According to rev-vdW-DF2, CH3CH2I on I-precovered Rh(111) (5.0 I/nm²) (in-plane cell area 1.01 nm²) has a minimum bond length from adsorbed-species iodine to surface rhodium of 2.74 Å, a longest C–H bond in the adsorbed species of 1.10 Å, an internal C-C bond length of the adsorbate of 1.51 Å and a C-I bond length of the adsorbed species of 2.22 Å.